DFT results

Crystal	Symmetry	Case	Method	Remark	Result
hexagonal Mg3Y3RhAgCu	P-6, No. 174	-	MN12-SX	-	calculated band gap E_g 0.0 eV
orthorhombic Mn2Fe4CoNi5	Pmm2, No. 25	-0.5% strain applied along the [010] axis	GGA-PBEsol	-	maximum distance from Co to its first-shell neighbors 2.487 Å; average lateral strain 0.165 %
orthorhombic indium antimonate	Cmmm, No. 65	-	HSE06 hybrid DFT	-	calculated band gap E_g 2.4 eV
tetragonal Mn2HgGa	P4/mmm, No. 123	-	DFT-LDA	-	density of states within about 0.2 eV of the Fermi energy 0.610 states/eV per atom; average Fermi velocity 3.375 10⁵ m/s; near-E_F spin polarization -29.76 %; largest atomic spin magnetic moment 2.631 μ_B
hexagonal Sc6FeAl2	P-62m, No. 189	-	r2SCAN meta-GGA	-	ρ 3.346 g cm⁻³; mean nearest-neighbour distance 2.819 Å; a-axis length 7.880 Å; unit cell dimension c 3.503 Å; average distance from the Sc site to its first coordination shell 3.124 Å
Mg6SSe4Te	P3m1	-	MACE-MPA-0 (machine-learned potential)	without LO-TO splitting	highest Γ-point phonon frequency 350 1/cm
tetragonal LaGeBi2	P4/mmm, No. 123	-	r2SCAN meta-GGA	-	G_VRH 21.45 GPa; aggregate Young's modulus Y (VRH) 57.41 GPa; stiffness matrix element C11 83.13 GPa; stiffness matrix element C12 51.28 GPa; stiffness matrix element C13 49.00 GPa; stiffness matrix element C33 70.12 GPa
monoclinic CBr3F3Si	C2/m, No. 12	-	HSE06+D3	-	calculated band gap E_g 6.0 eV